Compound & Case & Theory & Remark & Result \\
\hline
RhCl₃ + Al(C₂H₅)₃ → Rh(C₂H₅)Cl₂ + Al(C₂H₅)₂Cl ligand-exchange transition state in the gas phase & step 2 of 2 on the singlet surface & ωB97X-D3(BJ) & - & d(Rh–Cl) for the bond broken by the reaction 2.94 Å; Rh-Cl Mayer bond order (bond broken by the reaction) 0.18; d(Al–C) for the bond broken by the reaction 3.35 Å; Al-C Mayer bond order (bond broken by the reaction) 0.00; r_Rh–C (bond formed during the reaction) 1.98 Å; bond order (Mayer) of the Rh–C bond formed on going from reactants to products 1.05 \\
antiparallel bilayer of MoSe2 in AbA AcA stacking & sites labeled bottom to top, uppercase for anions and lowercase for cations & HSE06-D3(BJ) on r2SCAN+rVV10 geometries & not checked against measurements; sensitive to the layer spacing, which this method didn't relax & E − E(AbA BaB) 133.85 meV per unit cell \\
tBuOH adsorbed on bare Ir(111) & undissociated, 0.98 molecules/nm² & r2SCAN+rVV10 & - & surface deformation energy 0.04 eV; E(adsorbate in adsorbed geometry) − E(relaxed free adsorbate) 0.07 eV; interaction energy of the deformed adsorbate and surface -1.11 eV; nonlocal correlation contribution to the adsorption energy (dispersion) -0.48 eV \\
am-InGaZnO₄ & Zn atom (bonded to 4 O at 1.93 to 2.05 Å), melt-quench model no. 7, without defects & HSE06 on r2SCAN geometries & such values missed their lab check; a learned potential made the glass & electric quadrupole interaction constant C_Q(⁶⁷Zn) 28.8 MHz \\